We ran r2SCAN with spin–orbit coupling on Cs$_{2}$PbF$_{6}$ (P$\bar{3}$m1, #164) and found that its hole-band spin splitting is 0.00 meV, its k-linear spin-splitting coefficient of the valence band is 0.00 eV Å, its spin splitting Δ$_{CB}$ is 0.00 meV and its spin-splitting coefficient α$_{CB}$ is 0.00 eV Å.

We ran r2SCAN with spin–orbit coupling on Na4VO4(OH) (Pnma) and found that its hole-band spin splitting is 0.00 meV, its k-linear spin-splitting coefficient of the valence band is 0.00 eV Å, its spin splitting Δ$_{CB}$ is 0.00 meV and its spin-splitting coefficient α$_{CB}$ is 0.00 eV Å.

When K$_{6}$Br$_{3}$Cl$_{2}$F (C2/m, #12) is calculated with r2SCAN with spin–orbit coupling, the hole-band spin splitting is 0.00 meV, the k-linear spin-splitting coefficient of the valence band is 0.00 eV Å, the spin splitting Δ$_{CB}$ is 0.00 meV and the spin-splitting coefficient α$_{CB}$ is 0.00 eV Å.

We ran r2SCAN with spin–orbit coupling on FrBa$_{2}$Zn$_{2}$F$_{9}$ (R3m, #160) and found that its hole-band spin splitting is 2 meV and its spin splitting Δ$_{CB}$ is 0.00 meV.